Calculated properties

Q: What does DFT (PBEsol) give for K3ScNb2O8 [P-3m1, #164]?
A: The elastic Debye temperature is 368.6 K.

Task: estimate the DFT (PBEsol) result for SrSnO3 [Cmcm, #63].
Answer: elastic Debye temperature 476.7 K

Q: What does DFT (PBEsol) give for Sr2AgAl [Fm-3m, #225]?
A: The elastic Debye temperature is 200.4 K.

Task: estimate the HISS result for MoNi2 [P6/mmm, #191].
Answer: elastic Debye temperature 457.1 K